compound & case & method & remark & adsorption energy before reaction (negative if bound) [eV] & reaction energy (from the separated reactants to the product) [eV] \\
\hline
H-terminated Si(001)-(2×1) except at the reaction site & reaction Si3H8(g) → SiH(SiH3)2* + H* (dissociative adsorption) at neighbouring atoms of two dimers in one row (bare Si and bare Si), 2.36 nm² cell & rev-vdW-DF2//r2SCAN+rVV10 & not checked against measurements & -0.69 & -2.77 \\
α-cristobalite SiO2(101) with 4.9 single silanols per nm² & etch step (*O)2SiF2 + PF3(g) → (*O)SiF3 + *OPF2 (PF3 breaking the Si-O back bond; once the site has reacted with 1 HF), 1.63 nm² cell & HSE06-D3(BJ)//r2SCAN+rVV10 with a ωB97M-V cluster correction & not checked against measurements & -0.28 & 0.42 \\
clean germanium (001) surface with a 2×1 reconstruction & reaction PH3(g) → PH2* + H* (dissociative adsorption; PH2 goes to the Si atom and H to the Ge atom) at the two atoms of one dimer (bare Ge and bare Si), 2.56 nm² cell & rev-vdW-DF2//r2SCAN+rVV10 & not checked against measurements & -1.02 & -1.51 \\